When the reaction [C4H10N]* + Ru(tmm)(CO)3 → [C4H10N]Ru(tmm)(CO)2* + CO (Ru(tmm)(CO)3 = tricarbonyl(trimethylenemethane)ruthenium) at a full inhibitor layer of butylamine (bound by BuNH2 → C4H10N* + ½ H2; 5.6 per nm²) on clean TiN (100) facet (1.78 nm² surface unit cell, gas-phase pressure of 10 Pa) is calculated with transition-state theory on rev-vdW-DF2//r²SCAN+rVV10 (remark: not checked against measurements; from a constrained structure, not a true saddle; with estimated vibrations), the log10 of the reaction probability per impingement at T = 250 °C is -43.2.
We ran transition-state theory with Eckart tunneling on ωB97M-V//ωB97X-D3(BJ) on the gas-phase silylation MoO2Cl2 + SiH2Cl2 → MoO2(SiHCl2)Cl + HCl (remark: not checked against measurements) and found that its decadic logarithm of the fraction of reactive collisions in the infinite-pressure limit at 100 °C is -29.0, its decadic logarithm of the fraction of reactive collisions in the infinite-pressure limit at 200 °C is -24.0, its decadic logarithm of the fraction of reactive collisions in the infinite-pressure limit at 300 °C is -20.7 and its decadic logarithm of the fraction of reactive collisions in the infinite-pressure limit at 400 °C is -18.3.
We ran transition-state theory on optB88-vdW//r²SCAN+rVV10 on the reaction O-H* + HfCp(NMe2)3 → O-Hf(C5H5)(NMe2)2* + HNMe2 (HfCp(NMe2)3 = (cyclopentadienyl)tris(dimethylamido)hafnium) on amorphous WO3 with 4.1 OH per nm² (a model of tungsten's native oxide) (1.46 nm² cell, gas at 10 Pa) (remark: r2SCAN+rVV10 missed its lab check on sticking probabilities; an upper limit; no saddle was found; one patch of a glass that a learned potential made) and found that its log10 of the reaction probability per impingement at T = 250 °C is 0.0.
When the gas-phase protolysis WO2Cl2 + N2H4 → WO2(NH2NH)Cl + HCl is calculated with transition-state theory with Eckart tunneling on ωB97M-V//ωB97X-D3(BJ) (remark: this method missed its lab check on rates), the decadic logarithm of the fraction of reactive collisions in the infinite-pressure limit at 100 °C is -7.3, the decadic logarithm of the fraction of reactive collisions in the infinite-pressure limit at 200 °C is -6.9, the decadic logarithm of the fraction of reactive collisions in the infinite-pressure limit at 300 °C is -6.6 and the decadic logarithm of the fraction of reactive collisions in the infinite-pressure limit at 400 °C is -6.4.
We ran transition-state theory on HSE06-D3(BJ)//r²SCAN+rVV10 on the reaction Ru(PhEt)(Et-chd) → Ru(PhEt)* + Et-chd (Ru(PhEt)(Et-chd) = (1-ethyl-1,4-cyclohexadiene)(ethylbenzene)ruthenium) on Cu2O(100) slab with 5.6 bridge-bonded OH per nm² (native Cu oxide model) (1.43 nm² surface unit cell, gas-phase pressure of 10 Pa) (remark: r2SCAN+rVV10 missed its lab check on sticking probabilities; a higher saddle may lie on the way; a lower path may exist; with estimated vibrations) and found that its log10 of the reaction probability per impingement at T = 250 °C is -18.2.
We ran transition-state theory with Eckart tunneling on ωB97M-V//ωB97X-D3(BJ) on the gas-phase ligand exchange WF6 + AlH3 → WHF5 + AlH2F (remark: not checked against measurements; overstated, as the saddle lies below the reactants; the pair may be trapped as a complex) and found that its decadic logarithm of the fraction of reactive collisions in the infinite-pressure limit at 100 °C is -3.8, its decadic logarithm of the fraction of reactive collisions in the infinite-pressure limit at 200 °C is -3.7, its decadic logarithm of the fraction of reactive collisions in the infinite-pressure limit at 300 °C is -3.5 and its decadic logarithm of the fraction of reactive collisions in the infinite-pressure limit at 400 °C is -3.5.
When the gas-phase oxygen atom transfer reaction CrO2Cl2 + CO → CrOCl2 + CO2 is calculated with transition-state theory with Eckart tunneling on ωB97M-V//ωB97X-D3(BJ) (remark: this method missed its lab check on rates; spin-contaminated; needs a change of spin, so may be far slower), the base-10 logarithm of the high-pressure-limit probability of reaction per collision on the singlet potential energy surface at 100 °C is -15.2, the base-10 logarithm of the high-pressure-limit probability of reaction per collision on the singlet potential energy surface at 200 °C is -12.7, the base-10 logarithm of the high-pressure-limit probability of reaction per collision on the singlet potential energy surface at 300 °C is -11.1 and the base-10 logarithm of the high-pressure-limit probability of reaction per collision on the singlet potential energy surface at 400 °C is -9.9.
When the gas-phase oxygen atom transfer reaction MoO2F2 + CO → MoOF2 + CO2 is calculated with transition-state theory with Eckart tunneling on ωB97M-V//ωB97X-D3(BJ) (remark: this method missed its lab check on rates; needs a change of spin, so may be far slower), the base-10 logarithm of the high-pressure-limit probability of reaction per collision on the singlet potential energy surface at 100 °C is -21.8, the base-10 logarithm of the high-pressure-limit probability of reaction per collision on the singlet potential energy surface at 200 °C is -18.1, the base-10 logarithm of the high-pressure-limit probability of reaction per collision on the singlet potential energy surface at 300 °C is -15.7 and the base-10 logarithm of the high-pressure-limit probability of reaction per collision on the singlet potential energy surface at 400 °C is -14.0.
When the homogeneous gas reaction in which TiCl4 and SiH2Cl2 swap ligands to yield TiHCl3 and SiHCl3 is calculated with transition-state theory with Eckart tunneling on ωB97M-V//ωB97X-D3(BJ) (remark: not checked against measurements; part of the path wasn't followed, so the barrier may be higher), the decadic logarithm of the fraction of reactive collisions in the infinite-pressure limit at 100 °C is -21.1, the decadic logarithm of the fraction of reactive collisions in the infinite-pressure limit at 200 °C is -17.8, the decadic logarithm of the fraction of reactive collisions in the infinite-pressure limit at 300 °C is -15.6 and the decadic logarithm of the fraction of reactive collisions in the infinite-pressure limit at 400 °C is -14.0.
When the gas-phase reaction CH3CH2OH + Si(OCH3)(OSiH3)3 → Si(OH)(OSiH3)3 + CH3CH2OCH3 (second reactant: a molecular model of a methoxy group; surface modeled: silica) is calculated with transition-state theory with Eckart tunneling on ωB97M-V//ωB97X-D3(BJ) (remark: not checked against measurements), the decadic logarithm of the fraction of reactive collisions in the infinite-pressure limit at 100 °C is -44.1, the decadic logarithm of the fraction of reactive collisions in the infinite-pressure limit at 200 °C is -36.1, the decadic logarithm of the fraction of reactive collisions in the infinite-pressure limit at 300 °C is -30.9 and the decadic logarithm of the fraction of reactive collisions in the infinite-pressure limit at 400 °C is -27.1.
When the gas-phase reaction HfCp2Cl2 + B(OH)(OSiH3)2 → Hf(OB(OSiH3)2)Cp2Cl + HCl (second reactant: a molecular model of boron's hydroxyl; surface modeled: silica) is calculated with transition-state theory with Eckart tunneling on ωB97M-V//ωB97X-D3(BJ) (remark: not checked against measurements), the decadic logarithm of the fraction of reactive collisions in the infinite-pressure limit at 100 °C is -10.4, the decadic logarithm of the fraction of reactive collisions in the infinite-pressure limit at 200 °C is -9.8, the decadic logarithm of the fraction of reactive collisions in the infinite-pressure limit at 300 °C is -9.4 and the decadic logarithm of the fraction of reactive collisions in the infinite-pressure limit at 400 °C is -9.1.
We ran transition-state theory on r²SCAN+rVV10 on the reaction N-H* + BCl3 → N-BCl2* + HCl on amorphous Si2N2O surface terminated with 1.7 NH2, 3.4 OH and 3.4 NH groups per nm² (1.18 nm² surface unit cell, gas-phase pressure of 10 Pa) (remark: this method missed its lab check on sticking probabilities; its edge-sharing tetrahedra may be unusually reactive; one patch of a glass that a learned potential made; the slab has a lower form; with estimated vibrations) and found that its log10 of the reaction probability per impingement at T = 250 °C is 0.0.
We ran transition-state theory with Eckart tunneling on ωB97M-V//ωB97X-D3(BJ) on the gas-phase reaction NH3 + SiH(NH2)3 → H2 + Si(NH2)4 (second reactant: a molecular model of a hydride on nitride; surface modeled: silicon nitride) (remark: not checked against measurements) and found that its decadic logarithm of the fraction of reactive collisions in the infinite-pressure limit at 100 °C is -23.7, its decadic logarithm of the fraction of reactive collisions in the infinite-pressure limit at 200 °C is -19.9, its decadic logarithm of the fraction of reactive collisions in the infinite-pressure limit at 300 °C is -17.4 and its decadic logarithm of the fraction of reactive collisions in the infinite-pressure limit at 400 °C is -15.6.
We ran transition-state theory on rev-vdW-DF2//r²SCAN+rVV10 on the reaction [CH3S]* + MoCl5 → Cl* + [CH3S]MoCl4* at a full inhibitor layer of methanethiol (bound by MeSH → CH3S* + ½ H2; 8.1 per nm²) on pristine W(110) (1.48 nm² surface unit cell, gas-phase pressure of 10 Pa) (remark: not checked against measurements; a lower path may exist; each molecule is taken to wait as the bound ion; from a constrained structure, not a true saddle; with estimated vibrations) and found that its log10 of the reaction probability per impingement at T = 400 °C is -13.0.
When the reaction MoO2Cl2 → MoO2Cl* + Cl* at a full inhibitor layer of benzenethiol (bound by PhSH → C6H5* + S* + ½ H2; 2.0 per nm²) on pristine Mo(110) (1.54 nm² surface unit cell, gas-phase pressure of 10 Pa) is calculated with transition-state theory on optB88-vdW//r²SCAN+rVV10 (remark: not checked against measurements; an upper limit; with estimated vibrations), the log10 of the reaction probability per impingement at T = 400 °C is 0.0.
We ran transition-state theory on rev-vdW-DF2//r²SCAN+rVV10 on the reaction O-H* + HfCl4 → O-HfCl3* + HCl at a full inhibitor layer of butanethiol (bound by BuSH + OH* → C4H9S* + H2O; 2.7 per nm²), less one molecule per cell, on non-crystalline TiO2 with 4.1 surface OH groups per square nanometer (1.46 nm² surface unit cell, gas-phase pressure of 10 Pa) (remark: not checked against measurements; an unconfirmed saddle; one patch of a glass that a learned potential made; with estimated vibrations) and found that its log10 of the reaction probability per impingement at T = 250 °C is 0.0.